Calculated properties

Within DFT (PBEsol), indium- and vanadium-doped TiO2 anatase (1 In and 1 V in place of titanium in 16 formula units) (lowest-energy configuration found, relaxed to zero stress, space group P1, parent anatase axes with a ≤ b, single domain at 0 K and constant strain) (remark: the same calculation in r2SCAN+rVV10 missed its lab check; a very soft mode makes the permittivity uncertain along one axis; the cell is polar, so this may be a frozen ferroelectric's response) is found to have a lowest principal static dielectric constant of 28.6, a second-largest eigenvalue of the total (electronic + ionic) dielectric tensor of 52.1 and a largest principal static dielectric constant of 171.
Within rev-vdW-DF2//r2SCAN+rVV10, the reaction O-Sn(OMe)3* + H2O → O-Sn(OH)(OMe)2* + MeOH (co-reactant's ligand exchange; following O-H* + Sn(OMe)4 → O-Sn(OMe)3* + MeOH; the grafted Sn is bonded to one O and one OH of the surface) on α-cristobalite SiO2(101) with a single-silanol surface concentration of 4.9 × 10¹⁴ cm⁻² (cell area 1.63 nm²) (remark: not checked against measurements) is found to have an E_ads before reaction (negative = bound) of -0.89 eV, a ΔE from infinitely separated reactants to infinitely separated products of 0.09 eV, a net energy change from isolated reactants to isolated products at the most favorable site examined of 0.01 eV, a ΔE (separated reactants → adsorbed products, before desorption) of -0.81 eV and an energy cost of releasing the product molecule from the surface into the gas phase of 0.90 eV.
the gas-phase oxygen transfer Ir(EtCp)(CO) + N2O → IrO(EtCp)(CO) + N2 was studied in PW6B95-D3(BJ)//ωB97X-D3(BJ) (remark: the same calculation in ωB97M-V missed its lab check on activation energies; strong spin-orbit coupling is left out; a far lower saddle may exist), where its relative enthalpy ΔH of the singlet TS in step 1 of 2 at 298 K (separated reactants as zero) equals -34.8 kJ/mol.
Within r2SCAN meta-GGA, interstitial O in amorphous InGaZnO4 (cooled at 270 K/ps) (charge 0, as a peroxide ion, with O bonded to Zn at 2.01 Å, Zn at 2.05 Å, In at 2.34 Å, and O bonded to Zn at 2.06 Å, Ga at 2.14 Å) (remark: a learned potential made the glass) is found to have a distance between the two bonded oxygen atoms of 1.487 Å, a highest harmonic vibrational frequency of the defect atoms (host fixed) of 844 cm^-1 and an average Bader charge of those O atoms of -0.71 e.
CH2C(CH2)NCCH2* → CH2CNCCH2* + CH2* on Co/Si-terminated CoSi2(110) was studied in r2SCAN+rVV10//rev-vdW-DF2 (remark: not checked against measurements), where its reaction energy for separately adsorbed reactants and products equals -0.14 eV.
Within r2SCAN on HSE06 geometries, Hf on Al's site next to Y on Al's site in wurtzite AlN (P63mc) (charge -1, spin 1, about Cs symmetry, nucleus: Al with 4 N at 1.86 to 1.93 Å, 3.05 Å from the atom with the most spin) is found to have an e²qQ/h of ²⁷Al of -3.04 MHz and an integrated spin magnetization in the atom's Voronoi volume of 0.014 electrons.
a N_Si substituent at a Si dangling-bond site with three C back-bonds near the Al2O3/4H-SiC(0001) interface (in the 4H-SiC, 0.9 Å away from interface 1 with Al2O3, Si face (0001)) was studied in TASK (remark: one site in one model; the same calculation in HSE06 missed its lab check), where its ε(+1/0) − E_VBM, 4H-SiC equals 0.48 eV, its ε(0/-1) − E_VBM, 4H-SiC equals 2.65 eV and its ε(-1/-2) − E_VBM, 4H-SiC equals 2.94 eV.
Within HSE06 ΔSCF, an O atom (bonded to 2 Si at 1.60 to 1.62 Å with an angle of 146°; 3.3 Å from the defect's centre; 4.3 Å into the amorphous SiO2 from the other interface) at interstitial H (charge -1; 5.1 Å into the amorphous SiO2 from the interface) in a stack of SiO2/Si(001) under 1.5% biaxial compressive strain (remark: atoms' shifts narrowly missed their lab check; one small model of the interface) is found to have an O 1s binding energy shift with respect to the same atom without the defect of -0.85 eV.